SrIrPdGa2 (space group P4/nmm); r²SCAN; Ir quadrupolar coupling constant CQ (absolute value): 198 MHz; highest-frequency Ir NQR line: 99.2 MHz
Y₂O₂(CN₂) (space group P6₃/mmc), mobile holes (h⁺); HSE06 + SOC; absolute Seebeck coefficient S(T = 300 K) at doping level N = 1e+18 cm⁻³: 725 uV/K; absolute Seebeck coefficient S(T = 300 K) at doping level N = 1e+19 cm⁻³: 527 uV/K; absolute Seebeck coefficient S(T = 300 K) at doping level N = 1e+20 cm⁻³: 329 uV/K; absolute Seebeck coefficient S(T = 300 K) at doping level N = 1e+21 cm⁻³: 136 uV/K
Sc₃FeCo₂ (space group P4/mmm); r²SCAN; mean Fe spin moment together with the spin it induces in its surroundings: 1.98 Bohr magnetons; mean Co spin moment together with the spin it induces in its surroundings: 0.96 Bohr magnetons
Hf₇ZrO₁₆ (space group I4̄m2); r²SCAN; electron-polaron mass m_pol: 3.0 mₑ
CoAuSb₆ (space group C2/m); r2SCAN+rVV10; Au quadrupolar coupling constant CQ (absolute value): 35.5 MHz; highest-frequency Au NQR line: 18.8 MHz
glassy N₅₇.₁₄Si₄₂.₈₆, Ru incorporated on the Si site (Ru_Si); HSE (remark: this method missed its lab check in oxides; a learned potential made the glass; only 3 of 6 sites gave a value); standard deviation of the site distribution of vertical levels for the +2 to +1 transition, referenced to the valence band top: 0.30 eV
Bi₂S₆O₂₁ (space group P1̄), Ho incorporated on the Bi sublattice (Ho_Bi), Wyckoff 2i, x = 0.34, y = 0.41, z = 0.72, growth conditions giving the defect its lowest formation energy; r2SCAN+rVV10 with HSE06 band edges (remark: Its formation energy is below zero at every Fermi level, so either the crystal takes up this defect in bulk, or a competing phase that would limit it isn't listed); formation energy for EF in the middle of the band gap: -0.76 eV
Sc₂ZrGa₄ (space group Immm); r²SCAN; critical temperature for antiferromagnetic order: 96 K
Al₅P₃S₃ (space group Pmm2); r2SCAN + SOC; σa/τ (undoped, 900 K): 8e-05 ×10¹⁸ per Ω m s; intrinsic σ/τ along b at 900 K: 2.3e-05 ×10¹⁸ per Ω m s; c-axis electrical conductivity per relaxation time σ/τ of the undoped material at 900 K: 3.7e-05 ×10¹⁸ per Ω m s
TaRh₃Al₂ (space group P4/mmm); r²SCAN; lowest plasmon energy: 17.16 eV; hyperbolic bandwidth: 0.00 eV
TiPd₂Au (space group Pmmn), gold-197 Mössbauer spectra; r²SCAN; quadrupole splitting (QS) at the Au site: 2.15 mm/s; Au-site Vzz: 19.6 ×10²¹ V/m²; gold electric field gradient (EFG) asymmetry parameter: 0.47
PtAu₂Sn₆ (space group P3̄1m); r²SCAN; Pt-site Vzz: 6.17 ×10²¹ V/m²; platinum electric field gradient (EFG) asymmetry parameter: 0.00; Au-site Vzz: -3.90 ×10²¹ V/m²; gold electric field gradient (EFG) asymmetry parameter: 0.00; Au quadrupolar coupling constant CQ (absolute value): 51.6 MHz; highest-frequency Au NQR line: 25.8 MHz